DFT results

According to r²SCAN, intermetallic CuAgSn4 [C2/c, no. 15] has an interband ε2 (3 eV) of 11 and an interband ε2 (5 eV) of 3.5.

At the r²SCAN level, Hf3Ni2Ir [Cmmm] shows an interband ε2 (3 eV) of 11 and an interband ε2 (5 eV) of 12.

According to r²SCAN, intermetallic Hf3Rh4Ag [R-3m, no. 166] has an interband ε2 (3 eV) of 16 and an interband ε2 (5 eV) of 15.

According to r²SCAN, intermetallic MgTiIrPt [I-4m2, no. 119] has an interband ε2 (0.5 eV) of 29, an interband ε2 (0.75 eV) of 24, an interband ε2 (1 eV) of 22, an interband ε2 (1.25 eV) of 24, an interband ε2 (1.5 eV) of 30 and an interband ε2 (2 eV) of 26.

According to r2SCAN+rVV10, the barium antimonide Ba2Sb3 [Immm, no. 71] has an interband ε2 (0.5 eV) of 6.0, an interband ε2 (0.75 eV) of 7.1, an interband ε2 (1 eV) of 11, an interband ε2 (1.25 eV) of 16, an interband ε2 (1.5 eV) of 17 and an interband ε2 (2 eV) of 12.

At the r²SCAN level, intermetallic Ti3Nb13 [Amm2, no. 38] shows an interband ε2 (0.5 eV) of 140, an interband ε2 (0.75 eV) of 50, an interband ε2 (1 eV) of 28, an interband ε2 (1.25 eV) of 21, an interband ε2 (1.5 eV) of 17 and an interband ε2 (2 eV) of 15.

At the r²SCAN level, intermetallic CaTa2Ir2 [I4/mmm, no. 139] shows an interband ε2 (0.5 eV) of 28, an interband ε2 (0.75 eV) of 37, an interband ε2 (1 eV) of 37, an interband ε2 (1.25 eV) of 20, an interband ε2 (1.5 eV) of 14 and an interband ε2 (2 eV) of 13.

According to r²SCAN, the strontium palladium germanide SrPd2Ge2 [I4/mmm, no. 139] has an interband ε2 (0.5 eV) of 51, an interband ε2 (0.75 eV) of 23, an interband ε2 (1 eV) of 15, an interband ε2 (1.25 eV) of 12, an interband ε2 (1.5 eV) of 10 and an interband ε2 (2 eV) of 10.

According to r²SCAN, intermetallic Y2Pd4ZnAl3 [P-4m2, no. 115] has an interband ε2 (3 eV) of 4.1 and an interband ε2 (5 eV) of 6.7.

According to r²SCAN, intermetallic ScMgRh2 [P4/mmm, no. 123] has an interband ε2 (3 eV) of 8.3 and an interband ε2 (5 eV) of 12.

According to r²SCAN, the thulium nickel germanide TmNiGe2 [Cmcm, no. 63] has an interband ε2 (0.5 eV) of 43, an interband ε2 (0.75 eV) of 39, an interband ε2 (1 eV) of 27, an interband ε2 (1.25 eV) of 21, an interband ε2 (1.5 eV) of 18 and an interband ε2 (2 eV) of 16.

According to r²SCAN, intermetallic Ba2ZnSn7 [P-4m2, no. 115] has an interband ε2 (3 eV) of 15 and an interband ε2 (5 eV) of 5.3.

According to r²SCAN, the palladium gold boride Pd4AuB [C2/c, no. 15] has an interband ε2 (3 eV) of 10 and an interband ε2 (5 eV) of 5.8.

At the r²SCAN level, intermetallic CaLaPd2In4 [Amm2, no. 38] shows an interband ε2 (0.5 eV) of 69, an interband ε2 (0.75 eV) of 45, an interband ε2 (1 eV) of 28, an interband ε2 (1.25 eV) of 24, an interband ε2 (1.5 eV) of 23 and an interband ε2 (2 eV) of 19.

According to r²SCAN, intermetallic Ba5Ga5Sn [P-6m2, no. 187] has an interband ε2 (3 eV) of 17 and an interband ε2 (5 eV) of 3.8.

At the r²SCAN level, intermetallic Ti6TaIr5 [Immm, no. 71] shows an interband ε2 (0.5 eV) of 49, an interband ε2 (0.75 eV) of 45, an interband ε2 (1 eV) of 50, an interband ε2 (1.25 eV) of 45, an interband ε2 (1.5 eV) of 40 and an interband ε2 (2 eV) of 34.